Relaxed structures from a DFT study of these cases:
- an As vacancy with added 2 F near the interface of Al2O3 on cation-terminated In0.5Ga0.5As(001)
- an As vacancy near the interface of Al2O3 on cation-terminated In0.5Ga0.5As(001)

They can include metastable forms and reference structures, such as a clean host or a free molecule. Learned potentials proposed many of the starting structures, and made any amorphous part.

A periodic cell (Al58As47F2Ga28H2In28O98, net moment 1 μB), relaxed in r2SCAN:
263
Lattice="11.849 0 0 0 11.7451 0 0.4268 0.5867 31.418" pbc="T T T"
In 6.528 5.638 0.02
In 0.473 0.125 0.055
Ga 9.101 3.148 0.104
O 7.878 10.597 0.135
Ga 2.666 3.337 0.254
In 11.445 6.599 0.274
In 6.14 0.068 0.464
Ga 2.909 9.179 0.846
Ga 8.981 9.279 0.852
As 4.382 4.765 1.527
As 7.648 1.828 1.66
As 10.252 4.726 1.67
As 7.528 7.484 1.75
As 1.675 1.688 1.829
As 1.547 7.487 1.834
As 10.549 10.797 1.882
As 4.415 10.644 2.004
In 0.042 3.233 3.136
In 5.92 3.284 3.085
Ga 9.019 0.382 3.228
Ga 3.1 6.107 3.202
Ga 8.876 6.093 3.252
In 5.991 8.98 3.291
In 0.076 9.133 3.322
Ga 3 0.364 3.398
As 1.676 4.665 4.643
As 7.625 10.564 4.63
As 4.452 1.817 4.723
As 10.296 1.858 4.727
As 7.511 4.651 4.701
As 4.324 7.617 4.747
As 10.285 7.597 4.682
As 1.675 10.569 4.8
In 6.024 0.266 6.148
In 11.926 6.154 6.135
Ga 8.943 9.099 6.141
In 11.875 0.329 6.177
Ga 3.025 3.242 6.159
Ga 8.905 3.25 6.198
In 5.964 6.155 6.184
Ga 3.01 9.106 6.245
As 1.652 1.79 7.631
As 10.299 4.714 7.632
As 7.563 7.657 7.627
As 10.283 10.573 7.625
As 7.568 1.758 7.662
As 4.363 4.692 7.65
As 1.623 7.633 7.666
As 4.396 10.588 7.655
Ga 3.009 0.321 9.097
Ga 8.937 0.288 9.116
In 5.958 3.229 9.13
In 11.883 3.234 9.114
Ga 2.997 6.152 9.101
Ga 8.935 6.189 9.089
In 5.96 9.098 9.129
In 11.86 9.116 9.124
As 4.356 1.77 10.607
As 10.303 1.757 10.594
As 1.625 4.715 10.581
As 7.56 4.735 10.568
As 4.359 7.591 10.571
As 10.291 7.614 10.596
As 1.603 10.633 10.557
As 7.559 10.575 10.577
Ga 2.938 9.078 11.935
Ga 2.987 3.264 12.045
Ga 8.933 3.267 12.016
Ga 8.898 9.081 12.027
In 6.007 0.332 12.063
In 11.901 0.334 12.129
In 5.959 6.162 12.105
In 11.909 6.169 12.096
As 4.326 10.512 13.344
As 7.584 1.859 13.516
As 1.586 7.735 13.534
As 10.252 10.539 13.479
As 1.625 1.891 13.613
As 4.322 4.688 13.563
As 10.283 4.704 13.55
As 7.578 7.622 13.558
Ga 2.978 11.939 14.793
Ga 8.942 0.314 14.904
Ga 2.966 6.24 14.944
In 5.938 9.177 14.89
In 5.918 3.234 15.055
In 11.683 3.165 15.132
Ga 8.996 6.187 15.086
In 11.629 8.97 15.062
As 4.633 1.26 16.248
As 1.54 10.564 16.22
As 7.468 10.737 16.309
As 4.485 7.567 16.393
As 7.661 4.538 16.519
As 10.347 1.48 16.607
F 0.379 4.629 16.624
As 10.38 7.402 16.739
F 2.948 4.089 17.103
Ga 2.874 8.99 17.497
Ga 8.779 9.081 17.464
In 6.449 6.45 17.758
Ga 3.387 2.359 17.871
In 1.744 5.6 17.94
Ga 8.88 2.824 18.035
O 1.555 7.684 18.119
In 0.502 12.075 18.078
In 6.187 12.051 18.298
O 7.369 8.173 18.392
O 1.702 2.019 18.597
O 7.864 1.49 18.964
O 4.55 3.201 19.029
O 3.039 9.977 18.982
H 9.612 3.721 19.061
O 8.757 10.169 19.116
O 3.421 5.885 19.436
O 4.328 0.719 19.561
O 0.896 4.606 19.637
Al 0.923 8.265 19.635
O 5.833 10.331 19.724
Al 4.711 4.744 19.786
O 6.11 5.832 19.774
O 11.336 9.229 19.79
Al 7.267 9.303 19.76
Al 1.245 2.913 20.05
O 11.703 11.68 20.002
Al 10.182 10.643 20.122
Al 4.086 10.77 20.097
Al 4.474 2.187 20.65
O 11.874 7.034 20.613
Al 8.061 1.454 20.776
O 11.548 2.504 20.783
O 2.287 8.244 20.813
Al 3.173 6.767 20.936
O 6.332 2.156 20.972
O 9.635 0.521 21.114
O 2.688 2.902 21.079
Al 0.522 5.479 21.13
O 7.233 8.213 21.202
Al 6.265 6.7 21.341
O 4.834 4.012 21.408
Al 10.937 8.389 21.424
O 8.611 3.093 21.514
O 9.57 9.635 21.494
Al 11.484 0.834 21.628
O 3.235 10.577 21.742
Al 10.352 3.269 21.902
O 2.186 5.61 21.898
O 4.603 6.907 21.924
O 7.415 11.892 21.947
Al 6.781 3.666 21.95
O 11.008 4.912 22.127
O 4.367 1.111 22.197
Al 2.185 9.214 22.326
O 1.31 0.912 22.377
Al 3.127 4.065 22.427
O 6.992 5.435 22.353
O 9.865 7.403 22.477
Al 8.467 8.587 22.539
O 0.369 9.089 22.488
Al 6.052 1.047 22.645
Al 9.042 11.462 22.809
Al 2.906 12.018 22.843
O 10.916 11.459 23.046
O 11.073 2.325 23.22
O 6.567 2.683 23.399
Al 10.335 6.004 23.421
O 2.891 8.082 23.543
O 1.655 3.748 23.587
O 4.195 4.755 23.692
O 8.572 9.972 23.726
Al 1.113 2.051 23.778
Al 3.829 6.556 23.793
Al 11.884 10.254 23.813
O 8.893 1.166 23.945
O 7.608 7.695 23.859
Al 7.345 5.985 24.033
O 1.876 10.362 24.004
O 9.014 5.171 24.211
O 2.847 1.282 24.352
O 11.782 6.35 24.396
O 6.235 12.186 24.402
Al 7.394 1.758 24.625
Al 1.216 5.103 24.709
O 5.294 6.811 24.724
Al 10.368 1.675 24.879
Al 2.448 8.975 25.017
Al 8.198 8.938 25.133
O 12.143 1.449 25.217
Al 5.092 4.661 25.23
O 6.856 4.8 25.242
O 2.654 5.958 25.223
O 11.07 9.563 25.213
O 6.385 9.543 25.415
O 9.502 7.577 25.56
Al 8.593 4.141 25.7
Al 11.434 7.772 25.673
O 10.29 3.359 25.76
Al 3.734 1.469 25.881
Al 5.428 8.151 25.888
Al 6.116 11.219 25.881
O 4.671 3.034 25.958
O 7.88 2.527 26.08
O 1.287 8.32 26.145
O 3.758 8.767 26.156
O 9.791 0.502 26.271
O 1.076 4.309 26.294
O 4.61 11.814 26.553
O 8.629 9.709 26.713
Al 10.326 10.509 26.688
Al 0.776 1.057 26.836
O 4.568 5.369 26.888
Al 2.656 5.119 27.004
O 11.186 6.578 27.033
O 12.133 11.18 27.049
O 2.43 1.504 27.119
Al 11.458 3.675 27.08
Al 9.419 6.658 27.058
O 6.618 7.468 27.07
O 8.781 5.04 27.246
O 6.983 12.062 27.219
Al 8.503 1.275 27.371
Al 2.63 8.121 27.547
Al 4.892 3.673 27.725
O 11.582 2.079 27.859
O 1.954 6.477 27.952
Al 7.665 8.837 28.045
Al 5.636 6.336 28.112
O 3.139 3.829 28.198
O 10.855 9.458 28.209
O 6.312 4.617 28.45
Al 12.149 6.223 28.438
O 4.202 7.586 28.354
O 6.093 9.707 28.445
Al 5.441 12.128 28.363
O 4.942 2.11 28.474
O 8.863 2.67 28.539
O 8.899 7.462 28.473
Al 0.39 10.431 28.613
Al 8.056 4.222 28.713
O 11.786 4.51 28.673
O 1.99 9.54 28.654
Al 3.107 1.974 28.758
O 9.258 12.054 28.826
O 3.736 11.918 29.15
Al 10.57 1.439 29.22
Al 5.207 8.568 29.419
Al 10.024 8.482 29.464
O 8.468 9.504 29.527
O 6.187 7.107 29.739
O 11.471 7.196 29.674
Al 3.043 10.482 29.747
O 11.771 11.792 29.706
Al 8.091 11.162 29.791
O 6.536 12.035 29.836
O 1.742 2.154 29.913
Al 0.655 3.556 30.021
O 8.34 4.755 30.429
O 10.91 2.698 30.567
O 4.185 9.378 30.572
H 4.13 3.278 30.697
O 1.497 4.68 31.066
O 10.47 8.807 31.19
O 2.138 10.781 31.225

A periodic cell (Al58As47F2Ga28H2In28O98, net moment 1 μB), relaxed in r2SCAN:
263
Lattice="11.849 0 0 0 11.7451 0 0.4268 0.5867 31.418" pbc="T T T"
In 6.535 5.647 0.011
In 0.482 0.12 0.068
Ga 9.1 3.151 0.093
O 7.896 10.609 0.142
Ga 2.68 3.338 0.253
In 11.442 6.616 0.275
In 6.151 0.074 0.475
Ga 2.917 9.172 0.847
Ga 8.992 9.287 0.863
As 4.4 4.765 1.517
As 7.668 1.83 1.661
As 10.269 4.72 1.656
As 7.546 7.482 1.745
As 1.702 1.681 1.824
As 1.562 7.477 1.83
As 10.571 10.792 1.888
As 4.432 10.631 1.999
In 0.068 3.233 3.121
In 5.941 3.287 3.078
Ga 9.043 0.38 3.227
Ga 3.121 6.095 3.195
Ga 8.901 6.087 3.24
In 6.017 8.977 3.287
In 0.103 9.126 3.323
Ga 3.028 0.357 3.393
As 1.711 4.646 4.634
As 7.661 10.551 4.62
As 4.488 1.804 4.713
As 10.336 1.849 4.716
As 7.545 4.642 4.692
As 4.36 7.6 4.735
As 10.318 7.578 4.673
As 1.711 10.557 4.795
In 6.068 0.256 6.132
In 0.122 6.142 6.119
Ga 8.982 9.082 6.131
In 11.914 0.317 6.17
Ga 3.06 3.218 6.153
Ga 8.948 3.24 6.184
In 6.004 6.146 6.178
Ga 3.055 9.089 6.231
As 7.622 1.737 7.643
As 1.699 1.759 7.635
As 4.405 4.67 7.632
As 10.359 4.692 7.614
As 1.674 7.614 7.649
As 7.613 7.638 7.623
As 10.331 10.55 7.612
As 4.454 10.563 7.636
Ga 3.069 0.277 9.086
Ga 8.997 0.272 9.101
In 6.012 3.211 9.097
In 11.929 3.208 9.11
Ga 3.051 6.133 9.081
Ga 9.005 6.167 9.066
In 6.013 9.081 9.125
In 11.919 9.099 9.105
As 7.648 4.691 10.524
As 4.416 1.746 10.575
As 10.363 1.724 10.599
As 1.681 4.697 10.566
As 4.42 7.557 10.562
As 10.366 7.588 10.58
As 1.679 10.578 10.557
As 7.624 10.557 10.567
In 6.064 0.32 12.035
Ga 3.035 3.226 12.01
Ga 9 3.243 12.015
In 6.085 6.139 12.03
Ga 2.998 9.018 11.951
Ga 8.979 9.063 12.002
In 12.012 0.327 12.109
In 11.961 6.127 12.095
As 4.381 10.5 13.316
As 10.381 10.496 13.442
As 7.637 1.831 13.517
As 4.484 4.622 13.478
As 7.667 7.591 13.523
As 1.713 1.881 13.625
As 10.343 4.674 13.567
As 1.661 7.648 13.585
Ga 9.058 0.286 14.823
Ga 3.32 6.283 14.807
In 6.016 9.16 14.799
Ga 3.047 11.904 14.796
In 5.998 3.211 15.096
Ga 9.056 6.171 15.077
In 11.702 8.941 15.1
In 11.785 3.17 15.159
As 7.634 10.628 16.174
As 4.67 1.247 16.3
F 2.708 5.178 16.314
As 1.562 10.594 16.252
As 4.578 7.652 16.376
As 7.711 4.56 16.543
As 10.345 1.504 16.566
As 10.435 7.354 16.766
F 0.315 4.489 16.854
Ga 2.888 8.992 17.483
Ga 8.839 9.034 17.506
In 6.471 6.465 17.763
Ga 8.939 2.866 18.037
In 0.395 0.363 18.066
In 1.605 5.621 18.06
O 1.548 7.707 18.119
In 6.482 11.962 18.107
Ga 3.447 1.872 18.176
O 7.376 8.2 18.422
O 1.639 2.031 18.608
O 7.934 1.524 18.968
O 4.394 3.237 19.008
O 3.157 9.931 18.975
H 9.707 3.74 19.057
O 8.736 10.221 19.099
O 3.348 5.898 19.439
O 4.05 0.8 19.641
Al 0.891 8.281 19.633
O 0.841 4.595 19.723
O 5.871 10.483 19.705
Al 4.648 4.757 19.768
O 6.05 5.848 19.763
O 11.299 9.235 19.781
Al 7.252 9.354 19.772
O 11.681 11.68 20.023
Al 1.207 2.901 20.088
Al 10.157 10.663 20.132
Al 4.09 10.817 20.098
O 11.85 7.04 20.612
Al 4.42 2.247 20.722
Al 8.034 1.471 20.78
O 11.505 2.499 20.807
O 2.249 8.271 20.811
O 6.293 2.176 20.948
Al 3.131 6.793 20.945
O 9.605 0.527 21.132
O 2.638 2.922 21.136
Al 0.483 5.499 21.193
O 7.177 8.249 21.203
Al 6.225 6.718 21.332
O 4.793 4.034 21.401
Al 10.907 8.399 21.423
O 8.581 3.108 21.518
O 9.529 9.631 21.473
Al 11.454 0.836 21.644
O 3.231 10.59 21.746
Al 10.32 3.279 21.926
Al 6.76 3.683 21.943
O 2.154 5.647 21.932
O 4.568 6.922 21.918
O 7.39 11.916 21.957
O 4.351 1.124 22.221
O 10.964 4.926 22.164
O 6.954 5.455 22.348
Al 2.164 9.235 22.327
O 1.282 0.918 22.389
Al 3.075 4.097 22.456
O 9.837 7.416 22.478
Al 8.435 8.601 22.538
O 0.341 9.107 22.482
Al 6.032 1.057 22.662
Al 9.013 11.489 22.826
Al 2.881 12.026 22.852
O 10.886 11.466 23.056
O 11.048 2.338 23.24
O 6.542 2.697 23.391
Al 10.288 6.031 23.452
O 2.867 8.097 23.541
O 1.617 3.769 23.607
O 4.172 4.766 23.699
O 8.552 9.987 23.722
Al 1.087 2.064 23.789
Al 3.805 6.571 23.805
Al 11.86 10.263 23.816
O 7.592 7.71 23.86
O 8.869 1.19 23.954
Al 7.281 6.007 24.043
O 1.855 10.374 24
O 8.966 5.19 24.221
O 6.218 0.458 24.413
O 2.824 1.291 24.359
O 11.756 6.37 24.404
Al 7.369 1.782 24.632
Al 1.185 5.125 24.729
O 5.291 6.835 24.703
Al 10.346 1.694 24.896
Al 2.43 8.988 25.017
Al 8.185 8.951 25.133
O 12.123 1.462 25.229
Al 5.065 4.637 25.234
O 6.819 4.8 25.243
O 2.632 5.975 25.226
O 11.053 9.576 25.217
O 6.375 9.557 25.411
O 9.49 7.587 25.557
Al 8.566 4.158 25.706
Al 11.418 7.789 25.684
O 10.269 3.379 25.771
Al 3.716 1.461 25.889
Al 5.418 8.166 25.884
Al 6.107 11.229 25.89
O 4.655 3.023 25.961
O 7.86 2.544 26.085
O 1.271 8.334 26.148
O 3.744 8.773 26.148
O 9.773 0.515 26.275
O 1.058 4.322 26.308
O 4.596 11.811 26.556
O 8.616 9.72 26.711
Al 10.311 10.523 26.694
Al 0.764 1.064 26.843
O 4.55 5.368 26.877
Al 2.642 5.124 27.015
O 11.17 6.586 27.037
O 2.418 1.503 27.128
Al 11.439 3.682 27.094
Al 9.403 6.669 27.059
O 6.609 7.474 27.057
O 12.119 11.187 27.05
O 8.754 5.058 27.248
O 6.973 12.073 27.225
Al 8.491 1.292 27.383
Al 2.62 8.125 27.545
Al 4.879 3.673 27.732
O 11.568 2.083 27.864
O 1.94 6.484 27.955
Al 7.652 8.848 28.045
Al 5.627 6.342 28.102
O 3.127 3.83 28.2
O 10.844 9.463 28.204
O 4.195 7.587 28.342
O 6.293 4.625 28.448
Al 12.135 6.228 28.443
O 6.075 9.715 28.428
Al 5.438 12.125 28.375
O 4.935 2.109 28.476
O 8.831 2.683 28.537
O 8.886 7.476 28.472
Al 12.234 10.428 28.611
Al 8.037 4.232 28.715
O 11.776 4.516 28.684
O 1.985 9.542 28.651
Al 3.101 1.971 28.766
O 9.261 12.065 28.831
Al 10.59 1.423 29.235
O 3.732 11.918 29.155
Al 5.2 8.57 29.409
Al 10.014 8.491 29.465
O 8.455 9.516 29.524
O 6.186 7.117 29.724
O 11.459 7.205 29.674
O 11.778 11.784 29.71
Al 3.037 10.481 29.75
Al 8.099 11.174 29.803
O 6.537 12.033 29.844
O 1.732 2.15 29.911
Al 0.655 3.557 30.029
O 8.341 4.764 30.422
O 10.911 2.693 30.566
O 4.181 9.374 30.565
H 4.129 3.274 30.682
O 1.508 4.677 31.066
O 10.473 8.825 31.183
O 2.139 10.773 31.23

A periodic cell (Al58As47F2Ga28H2In28O98, charge -1), relaxed in r2SCAN:
263
Lattice="11.849 0 0 0 11.7451 0 0.4268 0.5867 31.418" pbc="T T T"
In 6.524 5.64 0.023
In 0.469 0.137 0.053
Ga 9.1 3.153 0.104
O 7.869 10.597 0.13
Ga 2.662 3.342 0.259
In 11.443 6.599 0.273
In 6.136 0.073 0.463
Ga 2.904 9.189 0.845
Ga 8.974 9.281 0.849
As 4.377 4.767 1.534
As 7.646 1.831 1.661
As 10.249 4.728 1.672
As 1.669 1.693 1.832
As 1.543 7.494 1.833
As 7.522 7.486 1.752
As 10.542 10.797 1.881
As 4.412 10.647 2.006
In 11.883 3.233 3.148
In 5.915 3.282 3.096
Ga 9.013 0.379 3.235
Ga 3.09 6.11 3.211
Ga 8.87 6.094 3.258
In 5.984 8.981 3.3
In 0.066 9.133 3.329
Ga 2.993 0.364 3.404
As 7.617 10.563 4.639
As 4.445 1.813 4.731
As 10.289 1.854 4.735
As 1.666 4.666 4.653
As 7.506 4.651 4.708
As 10.278 7.593 4.689
As 4.318 7.616 4.754
As 1.667 10.568 4.805
In 6.013 0.26 6.167
In 11.869 0.324 6.195
Ga 3.016 3.237 6.173
Ga 8.897 3.245 6.213
In 11.912 6.148 6.157
In 5.955 6.151 6.2
Ga 8.933 9.092 6.156
Ga 3.001 9.103 6.259
As 1.644 1.787 7.645
As 7.553 7.651 7.641
As 10.276 10.563 7.635
As 7.559 1.754 7.674
As 4.354 4.685 7.66
As 10.285 4.705 7.651
As 1.617 7.626 7.676
As 4.386 10.581 7.672
Ga 2.999 0.317 9.126
Ga 8.929 0.279 9.131
In 11.877 3.23 9.142
Ga 2.987 6.141 9.124
Ga 8.914 6.176 9.12
In 11.852 9.105 9.144
In 5.949 3.225 9.154
In 5.944 9.081 9.156
As 10.293 1.746 10.606
As 4.343 1.774 10.629
As 1.621 4.707 10.606
As 7.527 4.736 10.604
As 4.35 7.57 10.594
As 10.291 7.592 10.608
As 1.599 10.614 10.574
As 7.55 10.565 10.585
Ga 8.916 3.256 12.032
Ga 2.916 9.042 11.972
Ga 8.889 9.058 12.033
In 5.996 0.327 12.076
In 11.898 0.322 12.146
Ga 2.995 3.278 12.102
In 11.913 6.165 12.139
In 5.901 6.128 12.184
As 4.324 10.497 13.339
As 7.566 1.854 13.53
As 10.24 10.523 13.474
As 1.623 1.872 13.626
As 10.281 4.673 13.559
As 7.577 7.604 13.561
As 1.607 7.696 13.581
As 4.236 4.721 13.674
Ga 2.98 11.914 14.803
Ga 8.931 0.29 14.904
In 5.941 9.171 14.892
In 11.635 8.954 15.046
In 11.651 3.1 15.147
In 5.88 3.229 15.073
Ga 8.992 6.158 15.099
Ga 2.775 6.167 15.221
As 4.662 1.201 16.247
As 1.548 10.531 16.214
As 7.49 10.697 16.302
As 4.505 7.599 16.364
As 7.645 4.526 16.53
As 10.333 1.404 16.608
As 10.4 7.379 16.73
F 11.955 4.407 16.776
F 2.834 3.83 17.078
Ga 2.891 8.971 17.524
Ga 8.801 9.053 17.466
In 1.701 5.584 17.69
In 6.418 6.466 17.741
Ga 3.416 2.239 17.918
Ga 8.897 2.804 18.009
O 1.559 7.722 18.128
In 0.522 12.021 18.081
In 6.225 12.022 18.276
O 7.396 8.155 18.406
O 1.728 1.91 18.653
O 7.871 1.48 18.962
O 4.568 3.191 19.017
H 9.633 3.687 19.045
O 3.056 10.019 18.972
O 8.761 10.166 19.119
O 3.45 5.894 19.393
O 4.344 0.733 19.554
O 0.936 4.617 19.57
Al 0.908 8.251 19.628
O 5.847 10.336 19.729
Al 4.713 4.746 19.751
O 6.13 5.822 19.766
O 11.32 9.219 19.794
Al 7.275 9.298 19.755
Al 1.262 2.928 20.01
O 11.705 11.659 20.011
Al 10.181 10.64 20.121
Al 4.1 10.786 20.093
Al 4.488 2.204 20.641
O 11.867 7.036 20.622
Al 8.072 1.46 20.767
O 11.572 2.507 20.771
O 2.286 8.249 20.801
Al 3.182 6.768 20.878
O 6.344 2.157 20.972
O 9.644 0.531 21.114
O 2.697 2.912 21.069
Al 0.545 5.469 21.062
O 7.235 8.217 21.206
Al 6.264 6.7 21.321
O 4.851 4.022 21.39
Al 10.939 8.394 21.426
O 8.623 3.101 21.503
O 9.573 9.65 21.511
Al 11.499 0.834 21.608
O 3.245 10.585 21.744
Al 10.369 3.271 21.876
Al 6.784 3.677 21.93
O 2.198 5.618 21.865
O 4.6 6.921 21.906
O 7.427 11.898 21.948
O 11.032 4.913 22.091
O 4.378 1.12 22.191
O 7.005 5.445 22.341
Al 2.191 9.216 22.308
O 1.317 0.917 22.375
Al 3.136 4.082 22.401
O 9.863 7.407 22.479
Al 8.465 8.595 22.541
O 0.373 9.099 22.488
Al 6.064 1.062 22.631
Al 9.052 11.466 22.802
Al 2.916 12.031 22.834
O 10.924 11.476 23.052
O 11.081 2.347 23.216
O 6.579 2.701 23.388
Al 10.365 5.995 23.383
O 2.893 8.096 23.538
O 1.666 3.761 23.577
O 4.201 4.774 23.67
Al 3.834 6.572 23.749
O 8.571 9.98 23.732
Al 1.118 2.067 23.762
Al 11.893 10.266 23.809
O 8.901 1.174 23.941
O 7.605 7.701 23.865
Al 7.393 5.982 24.007
O 1.878 10.374 24.01
O 9.045 5.172 24.195
O 2.857 1.297 24.344
O 6.241 0.459 24.396
O 11.789 6.356 24.388
Al 7.402 1.775 24.612
Al 1.227 5.11 24.696
O 5.27 6.816 24.73
Al 10.379 1.684 24.862
Al 2.449 8.985 25.01
Al 8.197 8.945 25.134
O 12.153 1.465 25.209
Al 5.097 4.721 25.215
O 6.872 4.827 25.23
O 2.662 5.962 25.218
O 11.075 9.572 25.209
O 6.383 9.556 25.417
O 9.501 7.59 25.564
Al 8.604 4.151 25.692
Al 11.436 7.777 25.661
O 10.293 3.364 25.759
Al 3.744 1.498 25.867
O 4.675 3.072 25.944
Al 5.424 8.161 25.882
Al 6.12 11.237 25.872
O 7.881 2.541 26.073
O 1.289 8.327 26.14
O 3.757 8.786 26.156
O 9.799 0.512 26.267
O 1.078 4.322 26.287
O 4.618 11.842 26.547
O 8.631 9.721 26.712
Al 10.332 10.518 26.679
Al 0.785 1.07 26.825
O 4.574 5.394 26.892
Al 2.66 5.136 26.99
O 11.189 6.589 27.028
O 12.14 11.194 27.044
O 2.438 1.523 27.11
Al 11.465 3.684 27.073
Al 9.424 6.669 27.057
O 6.616 7.486 27.071
O 8.787 5.05 27.241
O 6.989 12.072 27.216
Al 8.51 1.286 27.36
Al 2.632 8.136 27.541
Al 4.897 3.694 27.708
O 11.591 2.089 27.855
O 1.959 6.489 27.948
Al 7.669 8.848 28.042
Al 5.638 6.353 28.113
O 3.142 3.847 28.189
O 10.861 9.47 28.206
O 6.319 4.632 28.445
Al 12.155 6.233 28.431
O 4.203 7.606 28.356
Al 5.445 12.151 28.354
O 4.947 2.132 28.463
O 8.871 2.681 28.531
O 8.901 7.47 28.473
O 6.103 9.721 28.456
Al 0.394 10.446 28.608
Al 3.111 1.996 28.748
Al 8.061 4.232 28.707
O 11.79 4.521 28.668
O 1.995 9.556 28.652
O 9.258 12.066 28.824
O 3.742 11.936 29.144
Al 10.572 1.451 29.211
Al 5.21 8.582 29.421
Al 10.029 8.492 29.46
O 8.477 9.516 29.522
O 6.184 7.117 29.743
O 11.477 7.205 29.67
Al 3.048 10.5 29.743
O 11.773 11.804 29.703
Al 8.088 11.172 29.784
O 6.537 12.055 29.831
O 1.747 2.168 29.906
Al 0.657 3.566 30.016
O 8.341 4.76 30.426
O 10.912 2.707 30.562
O 4.187 9.395 30.572
H 4.126 3.282 30.7
O 1.496 4.689 31.065
O 10.467 8.808 31.189
O 2.14 10.796 31.22
